| crystal | system | functional | remark | defect-induced initial-state Si 2p core-level shift for one atom 3.0 Å from the defect center [eV] | defect-induced initial-state Si 2p core-level shift for one atom 4.2 Å from the defect center [eV] | defect-induced initial-state Si 2p binding-energy shift averaged over 5 atoms 4.4 Å from the defect center [eV] |
|---|---|---|---|---|---|---|
| SiO2-covered Si(110) | interstitial H (charge -1; 4.5 Å into the Si from the interface; nearest its centre are H at 0.0 Å, Si at 1.7 Å and Si at 2.5 Å) in a stack | PBEsol on HSE06 geometries | atoms' shifts narrowly missed their lab check; one small model of the interface | -0.28 | -0.56 | -0.28 |